DFT results

At the PBE+D3 level, BiAsF10 (space group P4/m, #83) shows a shear modulus (Hill average) of 14.09 GPa, a Young's modulus (Hill average) of 34.79 GPa, a highest zone-centre vibration of the computed cell of 671.3 cm⁻¹ and a Poisson's ratio (Hill average) of 0.235.

At the DFT (PBEsol) level, Ca3Ag3SbPAs (space group P-6, #174) shows a highest zone-centre vibration of the computed cell of 239.2 cm⁻¹ and an energy of mixing from Ca3Ag3P2As and Ca3Ag3Sb2As in the P31m structure of 11.81 meV/atom.

At the PBE+D3(BJ) level, Br_S (site 7 of 7) in Mo2Ta2S7Se (space group P3m1, #156) (substitution level 1/21) shows a lattice constant a of 3.242 Å, a lattice constant c of 24.36 Å, a mean distance from the doped site to its 3 nearest neighbours of 2.641 Å and a change in volume per atom of 0.737 %.

According to DFT (PBEsol), Sr_Ba in Ba2ZrRuO6 (space group P4/mmm, #123) (substitution level 1/8) (remark: doubtful) has a substitution energy of 0.19 eV.